Simulation summary

| Crystal | Symmetry | Method | Field gradient Vzz (Cu) [×10²¹ V/m²] | Field gradient's asymmetry (Cu) | Quadrupole coupling size (Cu) [MHz] | Highest NQR line (Cu) [MHz] | Field gradient Vzz (Se) [×10²¹ V/m²] | Field gradient's asymmetry (Se) |
|---|---|---|---|---|---|---|---|---|
| Tl2CuAuSe4 | I-4 | r²SCAN+rVV10 | 0.45 | 0.00 | 2.39 | 1.20 | -13.9 | 0.61 |